Simulation summary

formula & symmetry & method & remark & result \\
\hline
La$_{3}$Tb$_{2}$Mg$_{3}$ & Pn-3m, no. 224 & DFT-PBE & 4f moments left out & net magnetic moment μ 0.00 μB per atom \\
Cs$_{2}$LuScO$_{4}$ & P-3m1, no. 164 & DFT-r2SCAN & - & enthalpy of formation -2.82 eV/atom \\
PbZn$_{2}$SnO$_{6}$ & R3, no. 146 & r2SCAN+rVV10 & - & theoretical energy band gap 1.08 eV \\
Si$_{2}$IBr$_{4}$ & P-1, no. 2 & r2SCAN+D3 & - & enthalpy of formation -0.52 eV/atom \\
Fe$_{2}$O(AsO$_{4}$) & I4$_{1}$/amd, no. 141 & DFT-r2SCAN & - & current spin polarization along the optimal direction 85 %; largest altermagnetic band splitting 0.67 eV; mean altermagnetic spin-splitting energy ⟨ΔE⟩ 0.180 eV \\
Ag2CaSiS4 & I-42m & r2SCAN+rVV10 & - & atomic volume 20.7 A^3/atom \\
Mn$_{6}$Ge$_{11}$O$_{28}$ & P-1, no. 2 & r2SCAN+U+rVV10 & the magnetic order is undecided & largest atomic magnetic moment 4.18 Bohr magnetons; saturation magnetization 0.00 T \\
2H-aluminium nitride & - & diffusion Monte Carlo on cohesion (with LDA's fixed nodes, against r2SCAN) & - & DMC correction to the cohesive energy -0.01 eV/atom \\
lithium trifluoroberyllate & Pnma, no. 62 & r2SCAN0 & - & theoretical smallest direct gap 13.59 eV; ρ$_{calc}$ 3.28 g/cm^3 \\
Cu & Fm-3m & DFT-r2SCAN & - & net magnetic moment μ 0.00 μB per atom \\
Mn2Co3Ge & P63/mmc & DFT-PBE & - & largest atomic magnetic moment 3.28 Bohr magnetons; saturation magnetization 0.00 T; absolute value of the spin polarization at E$_{F}$ 0.0 %; energy by which FM order is favored over the best competing order -23 meV per magnetic atom \\
CdCoS2 & P3m1 & DFT-r2SCAN & - & enthalpy of formation -0.58 eV/atom \\
Rb$_{4}$CuO$_{4}$ & C2/m, no. 12 & DFT-r2SCAN & - & ρ$_{calc}$ 4.30 g/cm^3; atomisation energy per atom 3.13 eV/atom \\
half-Heusler HoPtBi & - & DFT-PBE & 4f moments left out & net magnetic moment μ 0.00 μB per atom \\
Rh3AgZn4 & Im-3m & DFT-r2SCAN & - & enthalpy of formation -0.40 eV/atom \\
LaTc$_{3}$Si$_{2}$ & P6/mmm, no. 191 & DFT-r2SCAN & - & net magnetic moment μ 0.33 μB per atom \\
OsBe & Pm-3m & DFT-PBE & - & ρ$_{calc}$ 15.05 g/cm^3; energy above the lowest-energy combination of other phases 176 meV atom⁻¹; atomisation energy per atom 6.09 eV/atom; DOS at the Fermi level 0.76 per eV per atom \\
NaAu$_{3}$ & R-3m, no. 166 & DFT-r2SCAN & - & atomic volume 20.3 A^3/atom \\
AgMnF4 & P-1 & DFT-PBE & - & largest atomic magnetic moment 3.18 Bohr magnetons; saturation magnetization 0.49 T; energy by which FM order is favored over the best competing order 8 meV per magnetic atom \\
HfCo$_{6}$Be$_{6}$ & C2/m, no. 12 & DFT-r2SCAN & - & net magnetic moment μ 0.64 μB per atom \\
MnFe$_{2}$O$_{3}$(OH)$_{3}$ & Pmn2$_{1}$, no. 31 & r2SCAN+U & - & theoretical smallest direct gap 1.15 eV \\
Na$_{3}$Cr$_{2}$H$_{9}$ & P-3m1, no. 164 & DFT-r2SCAN & - & ρ$_{calc}$ 2.07 g/cm^3; energy above the lowest-energy combination of other phases 3 meV atom⁻¹; atomisation energy per atom 2.42 eV/atom \\
Zr4Os3Cl2 & P-4m2 & DFT-PBE & - & atomic volume 21.1 A^3/atom \\
Cs2MgSiTe4 & I-42m & r2SCAN+rVV10 & - & enthalpy of formation -0.90 eV/atom \\